First-principles data

Q: What does r2SCAN give for CrPt<sub>7</sub>N<sub>16</sub> (R-3, no. 148)?
A: The mean atomic volume is 9 Å³/atom.

Q: What does r2SCAN give for TiMg<sub>6</sub>O<sub>8</sub> (Fm-3m, no. 225)?
A: The ρ<sub>calc</sub> is 3.57 g/cm3, the formation energy with respect to competing phases is 32 meV/atom and the cohesive energy is 5.54 eV atom⁻¹.

Task: estimate the the study of a defect (r2SCAN+rVV10, against HSE06's band edges) result for Na incorporated on the Zn sublattice in Zn<sub>3</sub>HgSe<sub>4</sub> (Pmn2<sub>1</sub>, no. 31).
Answer: mid-gap defect formation energy in the most favourable chemical-potential limit 0.72 eV and mid-gap defect formation energy minimised over sites and allowed chemical potentials 0.61 eV

Task: estimate the r2SCAN+rVV10 result for Sn<sub>4</sub>RuLi (I4/mcm, no. 140).
Answer: total magnetic moment per atom 0.0 μB per atom